{"formula": "AlTi₂N", "sg": "P6₃/mmc", "case": "Na diffusion via vacancies, replacing aluminum, with an aluminum-site vacancy as its partner", "xc": "r2SCAN", "remark": "this method missed its lab check", "activation energy of diffusion at a fixed vacancy concentration [eV]": 0.74}